Computed values

According to ωB97M-V//ωB97X-D3(BJ), the gas-phase dissociative ionization e⁻ + MoCl3(PMe3)2 → MoCl3(PMe3) + PMe3⁺ + 2 e⁻ (remark: not checked against measurements; a ground state's spin is unsure) has a thermochemical threshold energy at 0 K of 9.28 eV.